| compound | symmetry | case | theory | result | experiment |
|---|---|---|---|---|---|
| monoclinic InGa2AlP4 | Cm, No. 8 | -1% isotropic strain within the (010) plane | DFT (PBE) | unit-cell edge length a 13.03 Å; b lattice parameter 3.990 Å; cell length c 6.821 Å; ρ 3.852 g/cm³; mean nearest-neighbour (NN) spacing 2.384 Å; minimum first-shell coordination distance d_min of P 2.345 Å | - |
| TiSi | Cmmm | -2% uniaxial strain along [001] | DFT (PBEsol) | unit-cell edge length a 3.635 Å; b lattice parameter 4.167 Å; cell length c 3.713 Å; ρ 4.485 g/cm³; mean nearest-neighbour (NN) spacing 2.598 Å; minimum first-shell coordination distance d_min of Ti 2.598 Å | unstrained TiSi (FeB type, Pnma): density 4.34 g/cm³ |
| LiAg2 | P2/m | +1.5% uniaxial strain along [010] | DFT (LDA) | unit-cell edge length a 4.635 Å; b lattice parameter 2.900 Å; cell length c 6.795 Å; ρ 8.219 g/cm³; mean nearest-neighbour (NN) spacing 2.654 Å; minimum first-shell coordination distance d_min of Li 2.626 Å | - |
| 4H-SiC | - | - | DFT (PBE) | unit-cell edge length a 3.094 Å; cell length c 10.13 Å; ρ 3.172 g/cm³; mean nearest-neighbour (NN) spacing 1.894 Å; minimum first-shell coordination distance d_min of C 1.893 Å; maximum first-shell bond length around carbon 1.905 Å | a = 3.073, c = 10.115 Å (4H), density 3.21 g/cm³ (4-layer polytype, ceramic, sintered, mixed 4H/6H, powder with 0.6 wt% O) |